## orthorhombic FePdNi$_2$ (Pmm2)
GGA-PBEsol results
net magnetization: 1.2 μB/atom

## orthorhombic In$_2$IBr (Amm2), 1/1 superlattice
GGA-PBEsol results
volume per atom: 33 Å^3/atom

## monoclinic FeNiB$_2$ (P2$_1$/c), 2/2 superlattice
GGA-PBEsol results
remark: doubtful
density of electronic states g(E) within roughly 0.4 eV on either side of the Fermi level: 0.478 states/eV per atom

## hexagonal Nb$_3$CN$_2$ (P-6m2)
DFT-LDA results
volume per atom: 11 Å^3/atom